Computed values

When a surface Mo atom (bonded to 10 Mo, and to N of the adsorbate; 0.1 Å above the adsorbate-free surface's top heavy atom; one of 3 alike) beside adsorbed atomic N on clean Mo(110) surface (adsorption density 0.89 nm⁻²) is calculated with r2SCAN ΔSCF on r2SCAN+rVV10 geometries, the Mo 3d5/2 core-level binding energy relative to EF (calibrated against one experimental peak) is 227.96 eV, the XPS chemical shift of Mo 3d5/2 from the substrate component is 0.06 eV, the Mo 3d5/2 XPS shift due to initial-state effects, measured from the substrate's own peak is 0.13 eV and the relaxation contribution to the Mo 3d5/2 chemical shift with respect to the substrate peak is -0.07 eV.